DFT results

α-quartz SiO₂, N_O-Al_Si associate, charge 0, spin 1, about C1 symmetry, nucleus: Si with 3 O at 1.59 Å and 1 N at 1.77 Å, 1.77 Å from the atom with the most spin by DD-PBE0 on HSE06 geometries => net spin on the atom (in its Voronoi cell) 0.007 electrons
an adlayer of SiCl on Si-terminated hexagonal MoSi2(10-11), 1.07 nm² cell by optB88-vdW//rev-vdW-DF2 (remark: not checked against measurements) => mean formation energy per adsorbate (8.4 per nm², against SiH4(g), HCl(g) and H2(g)) -1.21 eV, mean formation energy per adsorbate (9.4 per nm², against SiH4(g), HCl(g) and H2(g)) -1.06 eV, mean formation energy per adsorbate (10.3 per nm², against SiH4(g), HCl(g) and H2(g)) -0.94 eV